formula & space group & method & result \\
\hline
BaCu$_{2}$Sn$_{2}$ & P4/nmm & r2SCAN & NN Cu–Sn separation 2.66 Å; NN Ba–Cu separation 3.52 Å \\
Ir$_{3}$CuGa$_{4}$ & I4/mmm & r2SCAN & NN Ir–Ga separation 2.55 Å; NN Cu–Ga separation 2.64 Å \\
Ir$_{5}$Pt & P4/mmm & r2SCAN & nearest-neighbour Ir–Ir distance 2.68 Å; nearest-neighbour Pt–Pt distance 2.73 Å \\
Ba2Zn3AlSn4 & P-4m2 & r2SCAN & NN Zn–Sn separation 2.69 Å; NN Al–Sn separation 2.81 Å; NN Ba–Sn separation 3.65 Å \\